Calculated properties

Task: estimate the result of a mean-field microkinetic model on optB88-vdW//rev-vdW-DF2 (worse than guessing on published processes) for thermal ALD of Mo on Mo(111) from MoF6, then N2H4 (doses: 10 Pa for 2 s then 100 Pa for 10 s, with 5 s purges) (remark: this model missed its lab check; saturation is unsure, as dense layers rebuild the surface; etching, with solid MoN favoured; that may be false, as this functional puts deposition too far uphill).
Answer: net per-cycle Mo growth at 200 °C -1.7 atoms/nm²